Simulation summary

## Co2Ni2Si7Ge (Fmm2), In substituting for Si (site 1 of 5), 1 in 14
PBEsol results
remark: doubtful: it includes the strain energy of another functional's geometry
substitution energy E_sub: 1.64 eV